amorphous HfO₂ with 6.7×10¹⁴ OH/cm², reaction O-H* + HfCpCl3 → O-Hf(C5H5)Cl2* + HCl (HfCpCl3 = trichloro(cyclopentadienyl)hafnium), 1.19 nm² cell by HSE06-D3(BJ)//r2SCAN+rVV10 (remark: not checked against measurements; one patch of a glass that a learned potential made) => reaction energy (from the separated reactants to the separated products) -1.26 eV
dimer-reconstructed Si(100)-(2×1) surface with each dimer atom capped by one Br, etch step (*Si)2(*SiBr)SiBr → the surface without it + SiBr2(g) (SiBr2 leaving, with its neighbour's Br), 1.18 nm² cell by r2SCAN+rVV10 (remark: this method missed its lab check on desorption; for the first to leave a perfect terrace; other bonds change too) => reaction energy (to the separated products) 5.60 eV
P-doped amorphous SiO2 (PSG) with eight Si atoms for every P atom (simulation cell Si₃₂P₄O₇₄), reaction Si-O + H2O → Si-OH + H-O of one molecule with one Si-O bond, at one 1.62 Å bond picked as typical, with the attacked Si bonded to 4 O, and the leaving O to 2 Si at an angle of 137° to the bond by PBE0-D3(BJ) on r2SCAN+rVV10 geometries (remark: the same calculation in r2SCAN+rVV10 missed its lab check on reaction energies; the glass is a bond-switching model; includes a lasting rearrangement of the glass) => reaction energy (from the free gas and the empty glass, negative if favourable) 0.22 eV
reaction Ti(N(CH3)2)4* → Ti(CH3NCH2)(N(CH3)2)3* + H* on Si-terminated C49-TiSi2(021) (axes a < c < b) by RPBE//rev-vdW-DF2 (remark: this method puts whole depositions too far uphill) => reaction energy (each species adsorbed separately) -0.40 eV
bare Ru(0001) surface, reaction Ru(acac)2(CO)2 → Ru(acac)2(CO)* + CO* (Ru(acac)2(CO)2 = bis(acetylacetonato)dicarbonylruthenium) at a full inhibitor layer of (dimethylamino)trimethylsilane (bound by SiMe3(NMe2) → SiC5H14N* + ½ H2; 1.9 per nm²), 1.57 nm² cell by r2SCAN+rVV10 (remark: not checked against measurements; the inhibitors move aside, over an unknown barrier) => reaction energy (from the separated reactants to the adsorbed products) -1.30 eV
CH₃CO(ads) → CH₂CO(ads) + H(ads) on the Mo(110) surface by r2SCAN+rVV10//rev-vdW-DF2 (remark: not checked against measurements) => reaction energy (each species adsorbed separately) -0.27 eV
CHCO(ads) → CHC(ads) + O(ads) on the Ir(211) surface by RPBE//rev-vdW-DF2 (remark: not checked against measurements) => reaction energy (each species adsorbed separately) -0.64 eV
COOH(ads) → COH(ads) + O(ads) on the Ni(111) surface by r2SCAN+rVV10//rev-vdW-DF2 (remark: not checked against measurements) => reaction energy (each species adsorbed separately) -0.15 eV
amorphous SiO₂ with 4.1×10¹⁴ OH/cm², reaction O-H* + HfCp2Cl2 → O-Hf(C5H5)Cl2* + CpH (HfCp2Cl2 = dichlorobis(cyclopentadienyl)hafnium) at a full inhibitor layer of (dimethylamino)trimethylsilane (bound by SiMe3(NMe2) + H* → SiC3H9* + C2H7N; 2.8 per nm²), 1.45 nm² cell by HSE06-D3(BJ)//r2SCAN+rVV10 (remark: not checked against measurements; a spectator ligand has slipped on or left its metal; one patch of a glass that a learned potential made; the slab has a lower form) => reaction energy (from the separated reactants to the adsorbed products) 3.05 eV
Si₀.₅Ge₀.₅(100)(2×1) with one H per dimer atom, etch step F2(g) → 2 F (together on its neighbour Si), with the surface's Ge-Si and Si-H parted (the first reaction of F2 near the Ge-Si dimer bond of (*Si)2(*SiH)GeH), at a site where one Ge atom starts bonded to H at 1.54, Si at 2.40, Si at 2.41, Si at 2.44 Å, 1.22 nm² cell by RPBE//r2SCAN+rVV10 (remark: not checked against measurements; one random arrangement of the alloy; other bonds change too) => reaction energy (from the separated reactants to the product) -6.62 eV
reaction Al(CH3CH(CH2)CH3)2(N(CH3)2)* → Al(CH3CH(CH2)CH3)2* + N(CH3)2* on Al/Sc-terminated Al3Sc(111) by optB88-vdW//rev-vdW-DF2 (remark: this method puts whole depositions too far uphill) => reaction energy (each species adsorbed separately) 0.19 eV
reaction Co(Cp)* → Co* + (Cp)* on Si-terminated CoSi2(111) precovered with 16.1 Si per nm², 1.12 nm² cell by r2SCAN+rVV10//rev-vdW-DF2 (remark: this method puts whole depositions too far uphill) => reaction energy (each species adsorbed separately) 1.24 eV
clean rutile-type SnO₂(110), etch step HCl(g) → Cl (on 1 Sn) + H (on 1 O) (HCl splitting its H-Cl bond, starting over Sn and O), 1.29 nm² cell by RPBE//r2SCAN+rVV10 (remark: not checked against measurements; sensitive to the slab's thickness) => reaction energy (from the separated reactants to the product) -1.53 eV
Co(0001) + 4.8 I nm⁻² (terrace), etch step *CoI + *I → CoI2(g) (the Co is an adatom, and takes I from the terrace), 0.84 nm² cell by rev-vdW-DF2//r2SCAN+rVV10 (remark: not checked against measurements; another form of the site takes a further ligand with no barrier) => reaction energy (to the adsorbed product in its lowest form found) -0.38 eV
WOI₄* → WI₄* + O* on the Si-terminated tetragonal WSi₂(112) surface by r2SCAN+rVV10//rev-vdW-DF2 (remark: this method puts whole depositions too far uphill; the surface itself rearranges) => reaction energy (each species adsorbed separately) -0.16 eV
surface reaction HCl* + O* → OH* + Cl* on the Al-terminated Al₃Ta(110) surface by r2SCAN+rVV10//rev-vdW-DF2 (remark: not checked against measurements) => reaction energy (each species adsorbed separately) -1.32 eV
*CH₃NC(CH₃)NCH + *O → *CH₃NC(CH₃)NC + *OH on Rh(111) by rev-vdW-DF2 (remark: not checked against measurements) => reaction energy (each species adsorbed separately) 0.07 eV
cyclo[CH(SiI₃)CHCHCHCH]* -> (Cp)* + SiI₃* on Ni/Si-terminated NiSi(111) by rev-vdW-DF2 (remark: not checked against measurements) => reaction energy (each species adsorbed separately) -1.14 eV
dissociation of Ti(CH₃CH(CH₃)O)(NH)* into Ti(NH)* and CH₃CH(CH₃)O* on N/Ti-terminated TiN(100) by rev-vdW-DF2 (remark: this method puts whole depositions too far uphill) => reaction energy (each species adsorbed separately) 1.61 eV
reaction Mo((CH3)3CN)2(HN(CH3)2)(N(CH3)2)(NH)* → Mo((CH3)3CN)2(N(CH3)2)(NH)* + HN(CH3)2* on Mo/N-terminated β-Mo2N(001) by optB88-vdW//rev-vdW-DF2 (remark: this method puts whole depositions too far uphill; the program warned about an electronic state) => reaction energy (each species adsorbed separately) -1.73 eV
amorphous Al2O3 with 7.2 OH per nm², reaction Mo(CO)6 → Mo(CO)5* + CO at a full inhibitor layer of methanesulfonic acid (bound by MeSO3H + OH* → CH3SO3* + H2O; 3.6 per nm²), 1.11 nm² cell by HSE06-D3(BJ)//r2SCAN+rVV10 (remark: not checked against measurements; one patch of a glass that a learned potential made; the slab has a lower form) => reaction energy (from the separated reactants to the adsorbed products) 1.64 eV, reaction energy (from the separated reactants to the separated products) 1.80 eV
loss of a C atom from CH₂C* to the Cu(111) surface, leaving CH₂* + C* by rev-vdW-DF2 (remark: not checked against measurements) => reaction energy (each species adsorbed separately) 2.36 eV
scission of NiCl* into Ni* and Cl* on a NiAl(110) surface exposing both Al and Ni by r2SCAN+rVV10//rev-vdW-DF2 (remark: this method puts whole depositions too far uphill) => reaction energy (each species adsorbed separately) 0.41 eV
CaMgSi₂O₆ (amorphous), reaction Ca-O + H2O → Ca-OH + H-O of one molecule with one Ca-O bond, mean over 3 typical bonds by r2SCAN+rVV10 (remark: this method missed its lab check on reaction energies; a learned potential made the glass; the search is unsure in glasses with a metal; many such bonds gave no path; at some sites the attacked bond doesn't fully break) => reaction energy (from the free gas and the empty glass, negative if favourable) 0.41 eV
splitting of chemisorbed SiF₂CH₃ into adsorbed SiFCH₃ and a fluorine adatom on Si-terminated NbSi₂(101̄2) by r2SCAN+rVV10//rev-vdW-DF2 (remark: not checked against measurements) => reaction energy (each species adsorbed separately) 0.25 eV
MoO₂Cl₂* → MoOCl₂* + O* on the Si-terminated tetragonal MoSi₂(112) surface by optB88-vdW//rev-vdW-DF2 (remark: this method puts whole depositions too far uphill) => reaction energy (each species adsorbed separately) -0.37 eV
transformation of surface-bound Ta(NH)Br₃ into surface-bound Ta(HBr)NBr₂ on the nitrogen-terminated (101̄1) face of epsilon-TaN by RPBE//rev-vdW-DF2 (remark: this method puts whole depositions too far uphill) => reaction energy (each species adsorbed separately) 1.34 eV
*H₂O + *Cl → *HCl + *OH on the mixed Al/Co-terminated CoAl(110) surface by rev-vdW-DF2 (remark: not checked against measurements) => reaction energy (each species adsorbed separately) 0.87 eV
β-Si₃N₄(0001) with 6.0 OH/nm² and 6.0 NH/nm², reaction O-H* + Hf(MeCp)2Me(OMe) → O-Hf(MeCp)2(OMe)* + CH4 (Hf(MeCp)2Me(OMe) = methoxo(methyl)bis(methylcyclopentadienyl)hafnium), 1.50 nm² cell by optB88-vdW//r2SCAN+rVV10 (remark: not checked against measurements; the slab has a lower form) => reaction energy (from the separated reactants to the adsorbed products) -2.76 eV, reaction energy (from the separated reactants to the separated products) -2.51 eV, reaction energy (from the separated reactants to the separated products, with the surface annealed) -2.60 eV, desorption energy of the gaseous product 0.25 eV
scission of CH₂NH* into CHNH* and H* on the (011) face of IrSi terminated by Si (axes b < a < c) by RPBE//rev-vdW-DF2 (remark: not checked against measurements) => reaction energy (each species adsorbed separately) -0.18 eV
Hf₂Si₂O₅N₂ (amorphous), reaction Si-O + HF → Si-F + H-O of one molecule with one Si-O bond, at one 1.63 Å bond picked as typical, with the attacked Si bonded to 1 O and 3 N, and the leaving O to 2 Si at an angle of 132° to the bond by rev-vdW-DF2 on r2SCAN+rVV10 geometries (remark: the same calculation in r2SCAN+rVV10 missed its lab check on reaction energies; a learned potential made the glass; the search is unsure in glasses with a metal; the molecule splits at another bond first; the attacked bond doesn't fully break) => reaction energy (from the free gas and the empty glass, negative if favourable) 0.26 eV
formation of 2 C2* from adsorbed CCCC on the Si-terminated (011) facet of PtSi (axis lengths c > a > b) by rev-vdW-DF2 (remark: not checked against measurements) => reaction energy (each species adsorbed separately) 2.27 eV